DFT results

monoclinic Ga₂O₃, defect pair of Ca substituting for Ga and Fe substituting for Ga, charge -1, spin 5/2, on the Ga site with 6 O at a mean 2.00 Å and the Ga site with 6 O at a mean 2.00 Å, about C1 symmetry, nucleus: O with 2 Ga at 1.83 to 1.97 Å, 1 Fe at 2.07 Å and 1 Ca at 2.31 Å, 2.07 Å from the atom with the most spin / HSE06 / site-projected net spin of p character (PAW sphere) 0.068 electrons
wurtzite GaN [P63mc], Fe on Ga's site next to interstitial N, charge +1, spin 5/2, about C1 symmetry, nucleus: N with 1 N at 1.25 Å, 2 Ga at 2.01 to 2.09 Å and 1 Fe at 2.03 Å, part of the defect, 2.03 Å from the atom with the most spin / HSE06 (remark: a state with opposed spins is lower; not HSE06's ground state) / site-projected net spin of p character (PAW sphere) 0.061 electrons